Relaxed structures from a DFT study of O on As's site at the B core of the 90° Shockley partial in BAs (F-43m)

They can include metastable forms and reference structures, such as a clean host or a free molecule. Learned potentials proposed many of the starting structures, and made any amorphous part.

The defect in the dipole's cell (As287B288O, charge +1), relaxed in r2SCAN:
576
Lattice="16.5858 -16.6472 0.0114 18.557 16.6472 -0.0169 0 0 13.5337" pbc="T T T"
As 17.334 -14.205 0.025
B 19.25 -13.499 0.026
As 13.287 -11.438 0.022
As 19.16 -11.429 0.018
B 15.24 -10.735 0.021
B 21.081 -10.719 0.015
As 9.278 -8.672 0.027
As 15.202 -8.651 0.019
As 21.046 -8.663 0.011
B 17.162 -7.966 0.015
B 11.247 -7.943 0.021
As 17.176 -5.889 0.014
As 22.988 -5.93 0.004
As 11.252 -5.821 0.017
B 24.931 -5.265 0.019
B 7.254 -5.168 0.02
B 13.249 -5.157 0.023
B 19.141 -5.207 0.009
As 24.961 -3.213 0.029
As 7.179 -3.078 0.018
As 13.319 -3.066 0.024
As 19.22 -3.132 0.008
B 21.193 -2.455 -0.001
B 3.201 -2.434 0.026
B 15.34 -2.404 0.016
As 15.559 -0.33 0.015
B 0.98 0.354 0.031
B 17.553 0.359 0.005
As 17.803 2.429 0.002
As 29.999 2.379 0.019
As 6.505 2.477 0.007
B 25.825 3.015 0.037
B 19.791 3.12 0.003
B 31.94 3.131 0.013
As 25.85 5.135 0.02
As 14.092 5.25 -0.003
As 19.895 5.196 0.004
B 27.84 5.85 0.011
B 16.033 5.916 -0.001
B 21.876 5.876 0.009
As 10.254 7.976 -0.009
As 16.057 7.973 0.002
As 21.906 7.962 0.008
B 12.191 8.641 0.01
B 17.996 8.664 0.002
B 23.875 8.655 0.015
As 12.18 10.679 0.029
As 17.973 10.734 0.001
As 23.854 10.752 0.01
B 14.101 11.376 -0.005
B 19.908 11.432 0.003
As 19.827 13.507 0.002
B 15.936 14.181 -0.006
B 26.902 -2.584 0.108
As 2.977 -0.344 0.061
B 6.738 0.393 0.07
B 11.678 0.622 0.127
As 27.209 -0.589 0.411
B 10.049 0.732 0.513
As 29.486 -0.555 1.545
As 9.386 2.464 1.536
B 7.382 5.934 1.649
As 14.41 -14.212 1.713
B 16.338 -13.5 1.715
As 16.24 -11.428 1.71
As 22.055 -11.421 1.699
B 12.256 -10.777 1.712
B 18.178 -10.734 1.708
As 12.232 -8.663 1.709
As 18.139 -8.662 1.704
As 23.941 -8.673 1.68
B 8.287 -7.958 1.719
B 14.208 -7.962 1.711
B 20.083 -7.971 1.701
B 25.877 -8.009 1.693
As 25.872 -5.98 1.704
As 14.221 -5.866 1.713
As 20.095 -5.905 1.7
As 8.275 -5.83 1.716
B 16.206 -5.191 1.707
B 22.045 -5.229 1.696
B 10.25 -5.07 1.694
As 22.11 -3.16 1.696
As 4.222 -3.115 1.72
As 16.286 -3.11 1.708
As 10.245 -2.913 1.667
B 29.697 -2.581 1.697
B 24.06 -2.496 1.713
B 6.171 -2.389 1.739
B 18.279 -2.427 1.699
B 12.329 -2.331 1.701
As 18.48 -0.354 1.685
As 24.235 -0.412 1.681
As 12.623 -0.258 1.742
B 20.483 0.34 1.664
B 33.227 0.349 1.686
B 14.665 0.402 1.714
As 3.654 2.444 1.709
As 20.748 2.41 1.687
As 14.917 2.47 1.691
B 28.873 2.985 1.707
B 16.882 3.138 1.693
B 22.783 3.075 1.691
B 5.545 3.166 1.702
B 11.212 3.305 1.666
As 28.828 5.123 1.7
As 16.975 5.21 1.693
As 22.86 5.166 1.697
As 11.216 5.314 1.685
B 24.861 5.834 1.72
B 13.154 5.945 1.69
B 18.935 5.895 1.694
As 13.161 7.981 1.7
As 18.967 7.971 1.695
As 24.874 7.955 1.709
B 15.093 8.663 1.695
B 20.923 8.661 1.698
As 15.07 10.716 1.696
As 20.902 10.743 1.697
B 16.991 11.421 1.693
B 22.853 11.449 1.702
As 16.914 13.488 1.688
B 18.824 14.2 1.693
As 18.612 16.291 1.698
B 27.801 -5.321 1.753
As 27.795 -3.293 1.798
As 6.006 -0.297 1.846
B 3.952 0.363 1.76
As 26.739 2.313 1.777
B 26.19 0.283 1.938
As 32.275 -0.382 3.344
B 23.301 0.302 3.342
B 30.233 0.312 3.318
B 8.395 3.196 3.286
As 8.356 5.244 3.313
As 17.337 -14.205 3.405
B 19.251 -13.498 3.406
As 13.282 -11.446 3.401
As 19.158 -11.432 3.398
B 15.238 -10.741 3.4
B 21.082 -10.735 3.391
As 9.275 -8.681 3.406
As 15.201 -8.658 3.398
As 21.043 -8.677 3.389
B 17.161 -7.97 3.395
B 22.975 -7.997 3.374
B 11.243 -7.946 3.395
As 22.974 -5.955 3.384
As 17.177 -5.893 3.394
As 11.241 -5.821 3.388
B 24.912 -5.322 3.389
B 19.14 -5.207 3.39
B 7.279 -5.129 3.415
B 13.237 -5.149 3.402
As 24.925 -3.303 3.396
As 30.636 -3.207 3.408
As 19.218 -3.135 3.387
As 7.233 -3.011 3.423
As 13.285 -3.048 3.411
B 21.183 -2.451 3.383
B 3.187 -2.44 3.408
B 15.322 -2.401 3.401
B 9.294 -2.17 3.414
As 21.348 -0.375 3.367
As 2.966 -0.349 3.414
As 15.536 -0.328 3.418
B 0.992 0.355 3.391
B 17.558 0.359 3.394
As 17.805 2.43 3.386
As 23.716 2.361 3.413
As 29.967 2.386 3.379
As 6.511 2.49 3.402
As 12.101 2.602 3.385
B 19.796 3.116 3.382
B 31.927 3.12 3.38
B 14.051 3.214 3.385
As 25.843 5.127 3.437
As 19.897 5.195 3.385
As 14.094 5.258 3.386
B 27.839 5.84 3.4
B 16.037 5.917 3.385
B 21.88 5.875 3.388
B 10.26 5.961 3.373
As 10.253 7.988 3.383
As 16.057 7.973 3.386
As 21.909 7.966 3.388
B 12.195 8.639 3.398
B 17.995 8.664 3.387
B 23.881 8.664 3.396
As 12.186 10.671 3.419
As 17.971 10.732 3.386
As 23.867 10.77 3.394
B 14.099 11.385 3.395
B 19.904 11.428 3.387
As 19.82 13.501 3.384
B 15.934 14.182 3.378
B 26.821 -2.596 3.506
O 9.376 -0.755 3.482
B 12.129 0.601 3.48
B 25.815 3.007 3.478
B 6.916 0.463 3.634
As 26.51 -0.593 3.812
B 8.546 0.077 4.249
As 24.222 -0.569 4.927
As 9.294 2.392 4.911
B 33.218 0.348 5.048
B 7.386 5.925 5.022
As 14.395 -14.215 5.091
B 16.33 -13.506 5.095
As 16.234 -11.432 5.093
As 22.052 -11.414 5.083
B 12.281 -10.746 5.093
B 18.174 -10.739 5.089
As 18.134 -8.668 5.087
As 23.944 -8.674 5.059
As 12.248 -8.65 5.086
B 8.282 -7.974 5.101
B 14.217 -7.955 5.088
B 20.076 -7.98 5.08
B 25.874 -7.993 5.083
As 25.871 -5.961 5.094
As 8.273 -5.857 5.1
As 14.229 -5.866 5.085
As 20.085 -5.919 5.081
B 22.03 -5.251 5.074
B 27.805 -5.306 5.122
B 16.212 -5.191 5.083
B 10.257 -5.137 5.091
As 22.078 -3.2 5.075
As 4.197 -3.135 5.102
As 16.295 -3.113 5.082
As 10.254 -3.033 5.093
B 24.018 -2.583 5.072
B 29.656 -2.505 5.088
B 6.123 -2.398 5.106
B 12.296 -2.355 5.119
B 18.285 -2.426 5.078
As 18.485 -0.352 5.081
As 29.476 -0.411 5.056
B 20.469 0.345 5.065
B 3.844 0.363 5.117
B 14.588 0.403 5.111
As 3.647 2.45 5.086
As 20.734 2.415 5.08
As 14.905 2.466 5.088
B 16.878 3.133 5.079
B 22.751 3.095 5.083
B 28.954 3.088 5.098
B 5.543 3.182 5.083
B 11.159 3.222 5.07
As 16.973 5.207 5.079
As 22.848 5.178 5.085
As 28.879 5.176 5.088
As 11.195 5.263 5.065
B 13.137 5.923 5.081
B 18.934 5.89 5.078
B 24.845 5.853 5.104
As 13.154 7.966 5.088
As 18.965 7.965 5.079
As 24.866 7.959 5.092
B 15.09 8.649 5.079
B 20.92 8.652 5.082
As 15.073 10.701 5.078
As 20.896 10.733 5.08
B 16.99 11.421 5.077
B 22.842 11.433 5.085
As 16.918 13.492 5.073
B 18.83 14.201 5.076
As 18.626 16.292 5.061
As 27.793 -3.275 5.159
As 5.794 -0.314 5.167
As 26.987 2.348 5.166
As 12.427 -0.263 5.251
B 27.526 0.307 5.326
As 8.655 -0.327 6.432
B 8.386 3.208 6.62
B 9.118 -2.37 6.732
As 21.426 -0.384 6.724
B 23.479 0.302 6.698
B 30.41 0.307 6.717
As 23.755 2.37 6.744
As 8.341 5.249 6.699
B 10.255 5.951 6.748
As 17.332 -14.205 6.789
B 19.247 -13.5 6.786
As 13.287 -11.438 6.787
As 19.159 -11.429 6.78
B 15.24 -10.735 6.786
B 21.079 -10.718 6.769
As 9.279 -8.682 6.792
As 15.202 -8.652 6.782
As 21.045 -8.662 6.77
B 11.253 -7.967 6.78
B 17.162 -7.967 6.779
B 22.982 -7.979 6.753
As 11.263 -5.863 6.767
As 17.176 -5.89 6.777
As 22.987 -5.928 6.766
B 24.93 -5.264 6.783
B 7.242 -5.188 6.793
B 13.253 -5.172 6.777
B 19.141 -5.207 6.773
As 24.961 -3.213 6.795
As 30.638 -3.221 6.763
As 7.17 -3.104 6.792
As 13.327 -3.082 6.776
As 19.22 -3.132 6.771
B 21.193 -2.455 6.764
B 3.198 -2.435 6.801
B 15.343 -2.411 6.77
As 32.353 -0.373 6.75
As 2.983 -0.344 6.829
As 15.56 -0.336 6.775
B 0.983 0.354 6.798
B 6.742 0.375 6.838
B 17.554 0.357 6.758
As 17.802 2.427 6.772
As 29.998 2.379 6.785
As 6.516 2.468 6.762
As 12.084 2.572 6.787
B 25.824 3.013 6.803
B 19.789 3.118 6.77
B 31.94 3.131 6.779
B 14.017 3.191 6.776
As 25.848 5.131 6.787
As 14.087 5.241 6.773
As 19.893 5.193 6.773
B 27.839 5.844 6.777
B 16.029 5.911 6.771
B 21.874 5.872 6.777
As 10.252 7.98 6.758
As 16.055 7.97 6.772
As 21.902 7.957 6.777
B 12.191 8.643 6.78
B 23.869 8.647 6.784
B 17.994 8.663 6.771
As 12.18 10.68 6.798
As 17.972 10.733 6.77
As 23.847 10.74 6.78
B 14.101 11.378 6.763
B 19.907 11.431 6.773
As 19.825 13.507 6.775
B 15.937 14.182 6.762
B 26.901 -2.583 6.875
B 11.594 0.596 7.066
As 27.209 -0.588 7.178
B 9.948 0.553 7.745
As 29.486 -0.553 8.312
As 9.338 2.529 8.279
As 23.937 -8.664 8.437
B 10.276 -5.138 8.438
As 10.293 -3.029 8.392
As 18.48 -0.355 8.448
As 24.233 -0.412 8.447
B 20.483 0.339 8.427
B 5.529 3.187 8.441
B 11.183 3.312 8.443
B 7.374 5.949 8.394
As 14.41 -14.21 8.48
B 16.338 -13.498 8.481
As 16.24 -11.426 8.477
As 22.048 -11.407 8.452
B 12.258 -10.781 8.481
B 18.178 -10.733 8.472
As 12.235 -8.67 8.476
As 18.138 -8.661 8.47
B 8.288 -7.969 8.486
B 14.21 -7.966 8.476
B 20.083 -7.971 8.465
B 25.874 -8.003 8.458
As 25.87 -5.976 8.47
As 14.225 -5.87 8.475
As 20.094 -5.905 8.465
As 8.284 -5.847 8.477
B 27.8 -5.318 8.52
B 16.209 -5.193 8.47
B 22.044 -5.23 8.461
As 22.108 -3.16 8.462
As 4.23 -3.11 8.493
As 16.29 -3.112 8.47
B 29.696 -2.579 8.464
B 24.059 -2.496 8.479
B 6.184 -2.375 8.508
B 12.374 -2.353 8.453
B 18.281 -2.429 8.462
As 12.73 -0.279 8.519
B 3.955 0.371 8.533
B 14.695 0.374 8.48
B 33.228 0.35 8.453
As 26.739 2.312 8.544
As 14.914 2.449 8.463
As 20.749 2.409 8.454
As 3.648 2.45 8.469
B 28.873 2.984 8.474
B 16.874 3.131 8.464
B 22.783 3.073 8.458
As 28.829 5.121 8.468
As 16.972 5.203 8.462
As 22.86 5.164 8.465
As 11.209 5.315 8.453
B 24.86 5.831 8.488
B 13.146 5.942 8.461
B 18.932 5.893 8.463
As 13.16 7.978 8.469
As 18.966 7.969 8.464
As 24.875 7.95 8.476
B 15.09 8.661 8.463
B 20.923 8.661 8.466
As 15.07 10.715 8.464
As 20.903 10.744 8.466
B 16.99 11.421 8.461
B 22.855 11.451 8.471
As 16.913 13.488 8.456
B 18.821 14.2 8.462
As 18.613 16.292 8.465
As 27.794 -3.291 8.565
As 6.014 -0.276 8.623
B 26.189 0.283 8.705
As 9.854 -0.248 9.773
B 8.352 3.274 9.994
B 22.975 -7.998 10.141
B 9.4 -2.304 10.08
As 21.345 -0.376 10.135
As 32.275 -0.381 10.111
B 23.298 0.302 10.11
B 30.233 0.313 10.085
As 29.968 2.387 10.147
As 12.04 2.494 10.122
B 19.8 3.116 10.148
B 31.928 3.122 10.149
B 13.988 3.154 10.147
As 14.072 5.218 10.148
As 8.336 5.293 10.07
B 10.252 5.975 10.133
As 10.252 7.997 10.149
B 15.932 14.183 10.145
As 17.337 -14.203 10.172
B 19.251 -13.493 10.172
As 13.283 -11.443 10.171
As 19.158 -11.428 10.164
B 15.238 -10.739 10.168
B 21.08 -10.73 10.155
As 9.278 -8.683 10.175
As 15.201 -8.655 10.168
As 21.042 -8.674 10.155
B 11.249 -7.953 10.167
B 17.161 -7.968 10.163
As 22.973 -5.955 10.152
As 17.176 -5.891 10.162
As 11.254 -5.836 10.154
B 24.912 -5.321 10.156
B 13.248 -5.158 10.17
B 19.14 -5.208 10.158
B 7.303 -5.113 10.176
As 24.924 -3.303 10.163
As 30.636 -3.206 10.175
As 13.309 -3.063 10.173
As 19.217 -3.135 10.155
As 7.289 -2.976 10.171
B 21.182 -2.452 10.151
B 3.189 -2.435 10.174
B 15.34 -2.405 10.167
As 2.964 -0.343 10.182
As 15.571 -0.332 10.186
B 0.99 0.357 10.16
B 11.793 0.413 10.184
B 17.573 0.355 10.164
As 17.811 2.427 10.152
As 23.716 2.361 10.18
As 6.47 2.555 10.151
B 25.815 3.007 10.246
As 25.844 5.126 10.205
As 19.9 5.196 10.151
B 27.84 5.838 10.169
B 16.019 5.897 10.151
B 21.883 5.878 10.154
As 16.049 7.96 10.152
As 21.914 7.971 10.155
B 12.194 8.642 10.164
B 17.99 8.657 10.154
B 23.889 8.671 10.162
As 12.186 10.673 10.186
As 17.969 10.728 10.153
As 23.881 10.783 10.158
B 14.098 11.387 10.162
B 19.903 11.427 10.155
As 19.821 13.502 10.152
B 26.82 -2.595 10.274
B 6.903 0.557 10.432
As 26.509 -0.592 10.579
B 8.551 0.552 11.103
As 24.22 -0.569 11.694
As 9.197 2.517 11.667
As 23.943 -8.669 11.834
As 20.085 -5.919 11.85
B 22.03 -5.253 11.844
As 22.078 -3.201 11.843
As 10.291 -2.996 11.829
B 24.017 -2.583 11.84
As 29.476 -0.41 11.823
B 20.471 0.345 11.837
B 33.216 0.348 11.815
As 20.736 2.416 11.847
As 14.909 2.451 11.839
B 16.876 3.129 11.839
B 11.136 3.199 11.798
As 16.973 5.203 11.842
As 11.181 5.252 11.815
B 7.382 5.932 11.798
B 13.128 5.911 11.838
B 18.934 5.89 11.843
As 13.149 7.959 11.85
As 18.966 7.966 11.844
B 15.086 8.644 11.843
B 20.923 8.656 11.847
As 15.071 10.697 11.844
As 20.901 10.738 11.845
B 16.989 11.419 11.843
B 22.852 11.442 11.848
As 16.917 13.491 11.838
B 18.828 14.201 11.841
As 18.624 16.292 11.828
As 14.396 -14.215 11.859
B 16.331 -13.505 11.864
As 16.235 -11.431 11.862
As 22.045 -11.399 11.858
B 12.28 -10.742 11.865
B 18.175 -10.738 11.858
As 18.134 -8.667 11.856
As 12.247 -8.643 11.862
B 8.288 -7.965 11.866
B 14.217 -7.952 11.861
B 20.077 -7.981 11.85
B 25.874 -7.991 11.852
As 25.871 -5.96 11.862
As 14.229 -5.862 11.861
As 8.286 -5.842 11.864
B 27.805 -5.305 11.889
B 16.212 -5.189 11.857
B 10.27 -5.117 11.851
As 27.793 -3.274 11.926
As 4.215 -3.124 11.858
As 16.295 -3.112 11.856
B 29.656 -2.505 11.854
B 6.151 -2.371 11.858
B 18.286 -2.426 11.851
B 12.34 -2.342 11.885
As 18.488 -0.352 11.855
As 5.79 -0.287 11.928
As 12.558 -0.255 11.943
B 3.838 0.369 11.888
B 14.608 0.382 11.881
As 26.988 2.349 11.933
As 3.643 2.457 11.857
B 22.753 3.097 11.85
B 28.955 3.089 11.866
B 5.532 3.206 11.857
As 22.851 5.18 11.852
As 28.879 5.177 11.856
B 24.848 5.857 11.871
As 24.872 7.965 11.859
B 27.526 0.307 12.094
As 8.642 -0.287 13.093
B 8.375 3.217 13.426
B 22.984 -7.982 13.529
As 30.638 -3.222 13.529
B 9.138 -2.32 13.461
As 21.428 -0.384 13.493
As 32.352 -0.374 13.517
B 23.481 0.303 13.466
B 30.41 0.307 13.484
As 23.755 2.371 13.511
As 12.11 2.609 13.52
B 14.04 3.205 13.521
As 8.342 5.256 13.489
B 10.259 5.945 13.512
